First-principles data

Task: estimate the PBEsol result for Ir2NiRh [I-4m2].
Answer: bulk modulus B0 328 GPa

Task: estimate the PBEsol result for AgGa3 [P4/mmm].
Answer: bulk modulus B0 72 GPa

Q: What does PBEsol give for WPt [Pmma]?
A: The bulk modulus B0 is 328 GPa.

Q: What does PET-OMat-S (machine-learned potential) give for Si6Ta2W [C222]?
A: The bulk modulus B0 is 195 GPa.

Q: What does PBEsol give for AlGa3S2Se4 [Cm]?
A: The bulk modulus B0 is 27 GPa.

Q: What does PBEsol give for HfIrNiPt [Pmmm]?
A: The bulk modulus B0 is 252 GPa.

Q: What does PBEsol give for Al3Ir2Rh [P4/mmm]?
A: The bulk modulus B0 is 236 GPa.

Task: estimate the HSE06 result for BeCdS2SeZn [P21].
Answer: bulk modulus B0 72 GPa